## ZrReSe3Te in P3m1, at 6 GPa
r²SCAN+D3(BJ) results
density of states within about 0.2 eV of the Fermi level: 0.621 states/eV per atom

## Bi2O2Te in I4/mmm
DFT (PBEsol) results
density of states within about 0.2 eV of the Fermi level: 0.044 states/eV per atom
shear modulus (Hill average): 38.61 GPa
Young's modulus (Hill average): 99.91 GPa
elastic constant C11: 146.7 GPa
elastic constant C12: 75.15 GPa
elastic constant C13: 49.77 GPa

## tetragonal Al$_{2}$CuNi in P4/mmm, in the RuCuAl$_{2}$ lattice
DFT (PBEsol) results
density of states within about 0.2 eV of the Fermi level: 0.236 states/eV per atom
largest spin moment on one atom: 0.000 μB

## tetragonal CdO$_{2}$Zn in P4/mmm
DFT-LDA results
density of states within about 0.2 eV of the Fermi level: 0.083 states/eV per atom

## trigonal C$_{3}$HfNbTa in P3m1
r²SCAN+rVV10 results
density of states within about 0.2 eV of the Fermi level: 0.254 states/eV per atom

## L10 HgPd, +3% isotropic strain within the (001) plane
WC results
density of states within about 0.2 eV of the Fermi level: 0.403 states/eV per atom
mean Fermi velocity: 7.614 10⁵ m/s
mean in-plane stress, positive in tension: 1.395 GPa

## hexagonal Ge$_{2}$MoTi in P$\bar{6}$m2, under biaxial strain of +2.4% in the (0001) plane, other dimensions fixed
optB88-vdW results
density of states within about 0.2 eV of the Fermi level: 0.745 states/eV per atom
mean Fermi velocity: 3.145 10⁵ m/s
energy relative to the unstrained cell: 14.64 meV/atom
mean in-plane stress, positive in tension: 5.430 GPa

## TiVC2 in P4/mmm
DFT (PBEsol) results
density of states within about 0.2 eV of the Fermi level: 0.411 states/eV per atom
mean Fermi velocity: 4.461 10⁵ m/s
shear modulus (Hill average): 213.6 GPa
Young's modulus (Hill average): 516.7 GPa
elastic constant C11: 567.7 GPa
elastic constant C12: 191.4 GPa